DFT results

Crystal & Space group & Case & Method & Remark & Result \\
\hline
RuNi & R-3m, #166 & +3% biaxial strain in the (0001) plane, other dimensions held & SevenNet-0 (machine-learned potential) & - & total energy per atom referenced to zero strain 39.86 meV per atom; average in-plane stress (tensile positive) 15.55 GPa \\
NaBaHfBiO6 & F-43m & -0.75% uniaxial strain along [110] & r2SCAN & - & total energy per atom referenced to zero strain 0.530 meV per atom; uniaxial stress (tension positive) -1.635 GPa \\
Ge3Si5 & Cm & +1% uniaxial strain along [100] & PET-OMAD-S (machine-learned potential) & - & total energy per atom referenced to zero strain 0.873 meV per atom; uniaxial stress (tension positive) 1.345 GPa \\
HfSSe & P3m1 & -2.4% biaxial strain in the (0001) plane & MACE-MPA-0+D3(BJ) (machine-learned potential) & - & total energy per atom referenced to zero strain 13.11 meV per atom; average in-plane stress (tensile positive) -4.011 GPa \\
Pb2Si & Imm2, #44 & +1.5% uniaxial strain along [100], other dimensions held & MACE-MPA-0 (machine-learned potential) & - & total energy per atom referenced to zero strain 1.164 meV per atom; uniaxial stress (tension positive) 0.729 GPa \\
rocksalt holmium arsenide & - & +1.5% biaxial strain in the (110) plane & PET-OMat-S (machine-learned potential) & not the ground state & total energy per atom referenced to zero strain 5.025 meV per atom; average in-plane stress (tensile positive) 2.168 GPa \\
ordered Mg0.5Cd0.5SnO3 & R3, #146 & +1.5% biaxial strain in the (11-20) plane, other dimensions held & PBE & doubtful & total energy per atom referenced to zero strain 4.561 meV per atom \\
La2Ir2Ga3Sb3 & Cm, #8 & -1% biaxial strain in the (001) plane & PET-MAD-S 1.6 (machine-learned potential) & - & total energy per atom referenced to zero strain 1.956 meV per atom; average in-plane stress (tensile positive) -1.298 GPa \\
ordered GaTe0.5Se0.5 & P3m1, #156 & -1.6% biaxial strain in the (0001) plane & PBE+D3(BJ) & - & total energy per atom referenced to zero strain 4.723 meV per atom; average in-plane stress (tensile positive) -1.660 GPa \\
Mg2SO & P4/mmm, #123 & +1% biaxial strain in the (001) plane & PBEsol & - & total energy per atom referenced to zero strain 1.687 meV per atom; average in-plane stress (tensile positive) 2.044 GPa \\
ordered Hf0.5Zr0.5O2 & Pc, #7 & -1.5% biaxial strain in the (001) plane, other dimensions held & PBEsol & - & total energy per atom referenced to zero strain 9.362 meV per atom; average in-plane stress (tensile positive) -8.986 GPa \\
RhPt2Pd2Au3 & P2/m, #10 & -2% biaxial strain in the (001) plane & PET-OMat-S (machine-learned potential) & - & total energy per atom referenced to zero strain 11.07 meV per atom; average in-plane stress (tensile positive) -5.762 GPa \\
GeSi2N4 & Pm, #6 & +1% uniaxial strain along [010] & PBE & - & total energy per atom referenced to zero strain 1.461 meV per atom; uniaxial stress (tension positive) 4.275 GPa \\
Li2LuCl5 & I4/m, #87 & -2.25% uniaxial strain along [110] & LDA & - & total energy per atom referenced to zero strain 1.156 meV per atom; uniaxial stress (tension positive) -0.707 GPa \\
In3GaAl2Sb6 & Cm, #8 & -0.8% biaxial strain in the (100) plane & PBEsol & - & total energy per atom referenced to zero strain 1.205 meV per atom; average in-plane stress (tensile positive) -0.748 GPa \\
Al2TaNbO8 & Cm & -3% biaxial strain in the (001) plane, other dimensions held & PET-MAD-S 1.6+D3(BJ) (machine-learned potential) & - & total energy per atom referenced to zero strain 28.99 meV per atom; average in-plane stress (tensile positive) -14.07 GPa \\
ordered Al0.5In0.5BSb2 & P-4m2, #115 & +1% biaxial strain in the (110) plane & PET-OMat-S (machine-learned potential) & - & total energy per atom referenced to zero strain 1.205 meV per atom; average in-plane stress (tensile positive) 0.806 GPa \\
TaNbMo3 & R3m & +2.4% uniaxial strain along [1-100] & PET-OMat-S (machine-learned potential) & - & total energy per atom referenced to zero strain 5.531 meV per atom; uniaxial stress (tension positive) 4.277 GPa \\
CaCu5-type lanthanum pentanickel & - & +1.6% biaxial strain in the (0001) plane, other dimensions held & PET-OMat-S (machine-learned potential) & - & total energy per atom referenced to zero strain 6.456 meV per atom; average in-plane stress (tensile positive) 4.408 GPa \\
ordered Sn0.5Ge0.5Sb2Se4 & Cm, #8 & +0.5% uniaxial strain along [100] & PBE & - & total energy per atom referenced to zero strain 0.056 meV per atom; uniaxial stress (tension positive) 0.129 GPa \\
ordered Ge1.5Si1.5N4 & Cc, #9 & +2% biaxial strain in the (100) plane, other dimensions held & PBE & - & total energy per atom referenced to zero strain 12.71 meV per atom; average in-plane stress (tensile positive) 8.384 GPa \\
wurtzite aluminum antimonide & - & +2.4% biaxial strain in the (0001) plane & PBE & - & total energy per atom referenced to zero strain 11.28 meV per atom; average in-plane stress (tensile positive) 2.530 GPa \\
ordered Sc0.5Al0.5N & P4/mmm, #123 & +0.8% biaxial strain in the (100) plane & r2SCAN+D3(BJ) & - & total energy per atom referenced to zero strain 2.230 meV per atom; average in-plane stress (tensile positive) 4.457 GPa \\
NbW2MoSe8 & Pmm2, #25 & -0.75% biaxial strain in the (010) plane & r2SCAN+D3(BJ) & - & total energy per atom referenced to zero strain 1.702 meV per atom; average in-plane stress (tensile positive) -1.758 GPa \\